{"compound": "orthorhombic MoW5Al8", "space_group": "#65", "method": "MS-PBEl", "calculated bandgap [eV]": 0.0}
{"compound": "URh2Ge2", "space_group": "P4/nmm", "method": "DFT-r2SCAN", "remark": "not the ground state", "calculated bandgap [eV]": 0.0, "expt.": "URh2Ge2 (phase not stated): band gap = 0 eV (a metal, no gap)"}
{"compound": "orthorhombic Ba2SO", "space_group": "#58", "method": "DFT-PBEsol", "calculated bandgap [eV]": 2.0}
{"compound": "tetragonal ScTiO", "space_group": "#129", "method": "DFT-HSE06", "calculated bandgap [eV]": 0.0}
{"compound": "Mg2HgZn2Se5", "space_group": "R3m", "system": "(11-20) surface, 8.3 Å film", "method": "DFT-HSE06", "calculated bandgap [eV]": 2.5}
{"compound": "YbH2O2Cl", "space_group": "P21/m", "method": "DFT-HSE06", "remark": "doubtful; 4f levels left out", "calculated bandgap [eV]": 6.3}
{"compound": "tetragonal MoCr4", "space_group": "#87", "system": "(110)-oriented surface, 9.1 Å film", "method": "r2SCAN+rVV10", "calculated bandgap [eV]": 0.0}
{"compound": "tetragonal Y2NiIn", "space_group": "#123", "system": "(110)-oriented surface, 4.8 Å film", "method": "DFT (LDA)", "calculated bandgap [eV]": 0.0}